First-principles data

We ran DFT (r2SCAN) on tetragonal Pd₂SrGe₂(100) [I4/mmm] (t_film = 8.7 Å) and found that its avg. NN distance rNN is 2.622 Å, its slab thickness between the outermost nuclei is 6.845 Å and its minimum nearest-neighbour distance is 2.460 Å.
When rhombohedral AlInAsSb(11-20) [R3m] (t_film = 8.7 Å) is calculated with DFT (PBE), the avg. NN distance rNN is 2.595 Å, the slab thickness between the outermost nuclei is 7.755 Å and the minimum nearest-neighbour distance is 2.488 Å.
When tetragonal AuPd(100) [P4/nmm] (t_film = 7.2 Å) is calculated with DFT (PBE), the avg. NN distance rNN is 2.745 Å, the slab thickness between the outermost nuclei is 5.770 Å and the minimum nearest-neighbour distance is 2.685 Å.
We ran DFT (PBEsol) on 1T-RhTe₂(11-20) [P-3m1] (t_film = 9.8 Å) and found that its avg. NN distance rNN is 2.561 Å, its slab thickness between the outermost nuclei is 7.688 Å and its minimum nearest-neighbour distance is 2.520 Å.
When monoclinic Ti₅WC₆(100) [C2/m] (t_film = 19.2 Å) is calculated with DFT (LDA), the avg. NN distance rNN is 2.100 Å, the slab thickness between the outermost nuclei is 17.10 Å and the minimum nearest-neighbour distance is 2.038 Å.
When orthorhombic IrSbTe(100) [Pca2₁] (t_film = 6.4 Å) is calculated with DFT (PBEsol), the avg. NN distance rNN is 2.584 Å, the slab thickness between the outermost nuclei is 4.746 Å and the minimum nearest-neighbour distance is 2.566 Å.
We ran DFT (PBE) on the (11-20) surface of CoFe [R-3m] (8.9 Å film) and found that its avg. NN distance rNN is 2.441 Å, its slab thickness between the outermost nuclei is 7.673 Å and its minimum nearest-neighbour distance is 2.365 Å.
When monoclinic In₄O₃Te₃(010) [Cm] (t_film = 6.3 Å) is calculated with DFT (PBEsol), the avg. NN distance rNN is 2.293 Å, the slab thickness between the outermost nuclei is 5.885 Å and the minimum nearest-neighbour distance is 2.001 Å.